| crystal | space group | case | theory | remark | transverse Lorentz-force magnetoresistance Δρ/ρ (mean over three axes, B × MFP = 100 T nm) [%] | transverse Lorentz-force magnetoresistance Δρ/ρ (mean over three axes, B × MFP = 1000 T nm) [%] | orbital Δρ/ρ (B ∥ I, three-axis average, Bℓ = 100 T nm) [%] | orbital Δρ/ρ (B ∥ I, three-axis average, Bℓ = 1000 T nm) [%] |
|---|---|---|---|---|---|---|---|---|
| La2Ru3Ge5 | Ibam | r2SCAN structure, axes c < a < b | r²SCAN + Boltzmann transport with a constant mean free path | not checked against measurements | 6.6 | 160 | 2.8 | 30 |
| Pt3Ge2 | Cmcm | r2SCAN structure, axes a < c < b | LAK + Boltzmann transport with a constant mean free path | not checked against measurements | 1.7 | 41 | 1.1 | 24 |
| Sc2Au2Sn | P4/mbm | r2SCAN structure | r²SCAN + Boltzmann transport with a constant mean free path | not checked against measurements | 1.2 | 41 | 0.67 | 13 |
| ZrCu2Zn | Fm-3m | r2SCAN structure | HSE06 + Boltzmann transport with a constant mean free path | not checked against measurements | 1.1 | 52 | 0.24 | 4.9 |
| TaRhP | Pnma | r2SCAN structure, axes b < a < c | HSE06 + Boltzmann transport with a constant mean free path | not checked against measurements | 2.2 | 58 | 1.8 | 38 |
| BaAl2Si2 | Cmcm | r2SCAN structure, axes a < c < b | r²SCAN + Boltzmann transport with a constant mean free path | not checked against measurements | 3.3 | 88 | 1.3 | 13 |
| Mg2Ir5B2As | P4/mbm | r2SCAN structure | PBEsol + Boltzmann transport with a constant mean free path | not checked against measurements | 4.8 | 77 | 3.5 | 44 |
| YRuSi | Pnma | r2SCAN structure, axes b < a < c | r²SCAN + SOC + Boltzmann transport with a constant mean free path | not checked against measurements | 1.8 | 50 | 0.56 | 12 |
| LiPtAl2 | Fm-3m | r2SCAN structure | r²SCAN + Boltzmann transport with a constant mean free path | not checked against measurements | 0.54 | 18 | 0.45 | 15 |
| BaHg2Tl2 | P42/mnm | r2SCAN structure | LAK + Boltzmann transport with a constant mean free path | not checked against measurements | 4.3 | 66 | 2.3 | 26 |
| face-centered cubic Pb | - | r2SCAN structure | HSE06 + Boltzmann transport with a constant mean free path | not checked against measurements | 0.29 | 16 | 0.17 | 11 |
| Ti2Ni2In | P42/mnm | r2SCAN structure | LAK + Boltzmann transport with a constant mean free path | not checked against measurements | 2.0 | 35 | 1.4 | 19 |